DFT results

bare Ir(111), C atom (in CH3; bonded to 3 H, and to Ir of the surface) of the adsorbed product of the step OMe* → O* + CH3* (earlier: OMe is adsorbed alone), coverage 0.98 per nm²; PBEsol ΔSCF on r2SCAN+rVV10 geometries (remark: not checked against measurements; the product may have lower forms); core-level C 1s binding-energy shift (relative to C bonded to 3 H and O in gaseous MeOH, after adding the adsorbate-free surface's work function): -4.24 eV
amorphous SiO$_2$ bearing 4.1 fluorine atoms per square nanometer, C atom (bonded to 3 H and C) of intact adsorbed BuNH2, coverage 0.69 per nm²; r2SCAN ΔSCF on r2SCAN+rVV10 geometries (remark: not checked against measurements; one small patch, and a learned potential made the glass; the surface is metastable, as it has a lower form); core-level C 1s binding-energy shift (relative to C bonded to 3 H and C in gaseous BuNH2): 0.23 eV; initial-state part of the C 1s shift (relative to C bonded to 3 H and C in gaseous BuNH2): 0.75 eV; final-state (screening) part of the C 1s shift (relative to C bonded to 3 H and C in gaseous BuNH2): -0.52 eV
hydroxylated monoclinic HfO2(-111), with 2.3 terminal OH and 2.3 bridging OH per nm², C atom (in C9H17HfN2O3; bonded to H, 2 C and Hf; one of 5 alike) of the adsorbed product of the step O-Hf(C5H5)(NMe2)2* + O3 → O-Hf(C5H5)(NMe2)(NMeCH2-OOOH)* (earlier: HfCp(NMe2)3 binds at O-H and loses NMe2 as HNMe2), coverage 0.76 per nm²; PBEsol ΔSCF on r2SCAN+rVV10 geometries (remark: not checked against measurements; the product may have lower forms); C 1s core-level shift (CLS) referenced to the C atom with H, 2 C and Hf neighbors in an isolated HfCp(NMe2)3 molecule: -0.26 eV
pristine Ru(0001), C atom (bonded to 3 H and C; one of 3 alike) of intact adsorbed dicobalt hexacarbonyl tert-butylacetylene, coverage 0.63 per nm²; PBEsol ΔSCF on r2SCAN+rVV10 geometries (remark: not checked against measurements; partly dissociated, with a bond stretched by over 18%; a charge-transfer final state, so the main line may lie higher); core-level C 1s binding-energy shift (relative to C bonded to 3 H and C in gaseous CCTBA, after adding the adsorbate-free surface's work function): -1.40 eV
hydroxylated α-Al2O3(0001), with 15.3 bridging OH per nm², C atom (bonded to H, 2 C and Mg; one of 3 alike) of intact adsorbed MgCp2, coverage 0.73 per nm²; PBEsol ΔSCF on r2SCAN+rVV10 geometries (remark: not checked against measurements; partly dissociated, with a bond stretched by over 18%); C 1s XPS chemical shift vs. C bonded to H, 2 C and Mg in gaseous Cp2Mg: -3.14 eV
clean 4H-SiC(11$\bar{2}$0) surface, C atom (in C2H5Zn; bonded to 2 H, C and Zn, and to Si of the surface) of reacted ZnEt2 (split into C2H5Zn (on C and Si) and C2H5 (on Si)), coverage 0.93 per nm²; r2SCAN ΔSCF on r2SCAN+rVV10 geometries (remark: not checked against measurements; other products may be lower); core-level binding-energy shift of C 1s with respect to C bonded to 2 H, C and Zn in ZnEt2 vapor: 0.52 eV; initial-state C 1s shift relative to C bonded to 2 H, C and Zn in diethylzinc vapour: 2.46 eV; final-state (screening) part of the C 1s shift (relative to C bonded to 2 H, C and Zn in gaseous ZnEt2): -1.94 eV
β-Si3N4(0001) with 6.0 NH2 and 6.0 NH per nm², C atom (in C5H5Ni; bonded to H and 2 C; one of 3 alike) of the adsorbed product of the step N-H* + NiCp2 → N-Ni(C5H5)* + CpH, coverage 0.67 per nm²; r2SCAN ΔSCF on r2SCAN+rVV10 geometries (remark: not checked against measurements; the product may have lower forms); C 1s BE shift from C with 4 bonded H neighbors in CH$_4$ vapor: -3.75 eV; C 1s BE shift, initial-state part (reference: C bonded to 4 H in gas-phase CH$_4$): -0.98 eV; electronic relaxation part of the carbon 1s XPS shift, referenced to C attached to 4 H in CH$_4$ vapour: -2.77 eV
ZrO$_2$($\bar{1}$11) (monoclinic, hydroxylated, bridging OH at 4.5 nm⁻²), C atom (bonded to 2 H and 2 C; one of 2 alike) of intact adsorbed Ru(EtCp)2, coverage 0.75 per nm²; r2SCAN ΔSCF on r2SCAN+rVV10 geometries (remark: not checked against measurements); core-level C 1s binding-energy shift (relative to C bonded to 2 H and 2 C in gaseous Ru(EtCp)2): -0.50 eV; initial-state part of the C 1s shift (relative to C bonded to 2 H and 2 C in gaseous Ru(EtCp)2): 0.37 eV; final-state (screening) part of the C 1s shift (relative to C bonded to 2 H and 2 C in gaseous Ru(EtCp)2): -0.87 eV